[PBEsol, Reuss's bound at 300 K] zirconium monosilicide (ZrSi) (Fm-3m): PBEsol Reuss bulk modulus K_R at 300 K = 117.8 GPa
[PBEsol, Reuss's bound at 300 K] barium nickel germanide (BaNi₂Ge₂) (Pnma): PBEsol Reuss bulk modulus K_R at 300 K = 57.7 GPa
[PBEsol, Reuss's bound at 300 K] calcium rhodium indium phosphide (Ca₄Rh₆InP₆) (Im-3m): PBEsol Reuss bulk modulus K_R at 300 K = 102.1 GPa
[PBEsol, Reuss's bound at 300 K] thorium titanium oxide (ThTiO₄) (I4₁/amd): PBEsol Reuss bulk modulus K_R at 300 K = 158 GPa
[PBEsol, Reuss's bound at 300 K] Tm2Cd6Zn (C2/m): PBEsol Reuss bulk modulus K_R at 300 K = 67.4 GPa
[PBEsol, Reuss's bound at 300 K] LaRhGeSi (Cmcm): PBEsol Reuss bulk modulus K_R at 300 K = 111 GPa
[PBEsol, Reuss's bound at 300 K] calcium copper phosphide (CaCu₄P₂) (P4₂/mnm): PBEsol Reuss bulk modulus K_R at 300 K = 114.2 GPa
[PBEsol, Reuss's bound at 300 K] marcasite-type ruthenium diphosphide: PBEsol Reuss bulk modulus K_R at 300 K = 199 GPa